DFT results

According to PBE, LiYGa [Immm] has a mean atomic volume of 21.3 Å3/atom.